DFT results

crystal	space group	case	theory	remark	result	measured
Ni2TlSe2	I4/mmm	(101) surface, 11.0 Å film	r2SCAN	-	density of states within about 0.2 eV of the Fermi level 0.810 states/eV per atom	-
hexagonal lanthana	-	P atom occupying an O lattice site (4-fold site), P doping level: 16.7%	PBE+D3(BJ)	doubtful: the moment doesn't fit the electron count, so bands are partly filled on this k-mesh	net spin moment of the cell 0.750 μB; largest spin moment on one atom 0.646 μB	-
Cd4H5F3	P-43m	-	PET-MAD-S 1.6 (machine-learned potential)	-	energy of formation -0.6 eV/atom	-
ZrTiSe4	No. 10	two-dimensional (2D) nanosheet, layer count 2	PBE+D3(BJ)	-	mean distance to the nearest neighbour 2.587 Å; height between the outermost atoms 9.212 Å; mean spacing of the layers 5.990 Å	-
Fe2Ni3	No. 12	-	EAM (force field)	-	shear modulus (Hill average) 80.16 GPa; Young's modulus (Hill average) 208.7 GPa; Poisson's ratio (Hill average) 0.302; longitudinal speed of sound in a polycrystal 5.601 km/s; transverse speed of sound in a polycrystal 2.984 km/s; elastic Debye temperature 451.6 K	-
Ga2PAs	No. 8	-	PBEsol	-	energy of formation -0.3 eV/atom	-
C40 CrSi2	P6222	(0001) surface, 10.5 Å film	r2SCAN	-	mean distance to the nearest neighbour 2.396 Å; distance between the film's outermost nuclei 8.510 Å; shortest distance between two atoms 2.332 Å	-
(010)-oriented HfTa2NbC4 surface	No. 12	t_film = 7.9 Å	r2SCAN	-	density of states within about 0.2 eV of the Fermi level 0.330 states/eV per atom	-
(11-20)-oriented CoNiCu surface	No. 156	t_film = 6.2 Å	PBE	-	density of states within about 0.2 eV of the Fermi level 1.108 states/eV per atom; spin polarisation near the Fermi level -69.02 %; largest spin moment on one atom 1.928 μB	-
(111)-oriented face-centered cubic rhodium metal surface	-	t_film = 19.7 Å	MEAM (force field)	-	surface energy 2.6 J/m2	-
BaZrTe6	Amm2	sheet, 2 layers	vdW-DF-C09	doubtful	work function 4.6 eV	-
(11-20)-oriented SnSiC2 surface	No. 186	t_film = 8.4 Å	PBEsol	-	ionization energy 4.8 eV	-
MnP-type PtGe	Pnma	(001) surface, 12.1 Å film	optB88-vdW	-	work function 4.8 eV	-
MnTiP2	No. 164	Se atom occupying a P lattice site, Se doping level: 25%	PBE	-	lattice constant a 3.430 Å; lattice constant c 5.945 Å; mean distance from the doped site to its 6 nearest neighbours 2.586 Å; change in volume per atom 5.027 %	-
La2Al3In	No. 25	-	PBE+D3(BJ)	-	density of states within about 0.4 eV of the Fermi level 0.551 states/eV per atom	-
europium(II) sulfide	No. 225	-	PBE	-	net moment 3.5 μB/atom	saturation moment per atom 3.5 μB (NaCl type, low temperature)
MoGaAs	No. 42	neutral Mo vacancy defect, (110) biaxial strain ε = +0.8%, 27-atom cell, relative to the pure elements	LDA	doubtful: it includes the strain energy of another functional's geometry	defect formation energy 2.0 eV	-
(111)-oriented beta-cobalt surface	-	t_film = 12.0 Å	PBEsol	-	surface energy 2.5 J/m2	Co (Fm-3m): mean surface energy 1.95 J/m² (solid-vapour, near melting point)
(010)-oriented WMoSi4 surface	No. 65	t_film = 11.7 Å	PBEsol	-	surface energy 2.7 J/m2	-
(010)-oriented MoPt2-type VNi2 surface	-	t_film = 5.3 Å	PBEsol	-	density of states within about 0.2 eV of the Fermi level 1.712 states/eV per atom	-
(100)-oriented Mg2SnSiN4 surface	No. 82	t_film = 4.7 Å	PBE+D3	-	ionization energy 4.3 eV	-
In2GeSiO7	No. 8	neutral O vacancy defect (site 5 of 5), 33-site supercell, all Δμ = 0 relative to the elemental phases	PBE+D3(BJ)	doubtful: it includes the strain energy of another functional's geometry	defect formation energy 5.0 eV	-
Sb8Te3Se2S7	No. 6	-	HSE06@PBE	-	theoretical band gap 0.9 eV	-
Al5P2As3	No. 119	-	PBEsol	-	volume 22 Å³/atom	-
InGaMgO4	R3m	(11-20) surface, 6.7 Å film	r2SCAN	-	electron affinity 4.0 eV	-
Al6AsP3Sb2	No. 5	-	PBEsol	-	density 3.368 g/cm³; mean distance to the nearest neighbour 2.443 Å; lattice constant a 5.735 Å; lattice constant b 17.18 Å; lattice constant c 5.735 Å; β of the conventional cell 90.01 °	-
anatase titania	-	-	HSE06	-	theoretical band gap 3.6 eV	band gap 3.2 eV (anatase)
platinum(IV) sulfide	No. 164	two-dimensional (2D) nanosheet, layer count 2	LDA	doubtful	mean electron mass 0.35 m_e	-
YScGaAl3N6	No. 5	-	LDA	-	theoretical band gap 1.6 eV	-
(101)-oriented ThCr2Si2-type BaRh2As2 surface	No. 139	t_film = 11.5 Å	rev-vdW-DF2	-	theoretical band gap 0.0 eV	-
In2SeS	No. 164	-	r2SCAN+D4	-	theoretical band gap 0.9 eV	-
Ga3AlN4	No. 6	-	PBE	-	mean distance from Ga to its 4 nearest neighbours 1.967 Å	-